Computed values

HSE12s gives Ti4Nb3N7 (space group C2/m) a density of states within about 0.4 eV of the Fermi level of 0.293 states/eV per atom.
HISS predicts that a neutral Ir vacancy in Ir2RhAl3 (space group P4/mmm) (24-atom cell) has a density of states within about 0.4 eV of the Fermi level of 0.191 states/eV per atom.